(001)-oriented silicon surface with 1 P and 1 H as extra atoms (structure no. 467908) by PBEsol → net change in energy since the start -1.99 eV